DFT results

* amorphous In-Ga oxide (In:Ga = 2:1), 24 Ga atoms, defect-free, quenched sample 8: LAK on r2SCAN geometries (remark: such values missed their lab check; a learned potential made the glass) average magnitude of the ⁷¹Ga quadrupole coupling constant C_Q over all Ga atoms 15.1 MHz, ⁷¹Ga QCC C_Q (mean magnitude over the 10 atoms with oxygen coordination number 4) 14.8 MHz, ⁷¹Ga QCC C_Q (mean magnitude over the 12 atoms with oxygen coordination number 5) 13.9 MHz
* amorphous InGaZnO_x (In/Ga/Zn molar ratio 1/1/4), 12 Ga atoms, pristine, quenched model 6: r2SCAN with semicore states (remark: such values missed their lab check; a learned potential made the glass) average magnitude of the ⁷¹Ga quadrupole coupling constant C_Q over all Ga atoms 15.9 MHz, ⁷¹Ga QCC C_Q (mean magnitude over the 9 atoms with oxygen coordination number 4) 16.2 MHz, ⁷¹Ga QCC C_Q (mean magnitude over the 3 atoms with oxygen coordination number 5) 14.9 MHz